Calculated properties

* monoclinic InSb3Se6 (No. 11), (10-2) surface plane: the study of adsorption in HSE06 (starting from r²SCAN+rVV10's structures) (remark: at this coverage) adsorption energy of H by HSE06 0.93 eV
* monoclinic ScGa3N4 (scandium gallium nitride) (No. 8): HSE06 hybrid DFT net magnetic moment 0.00 μB/atom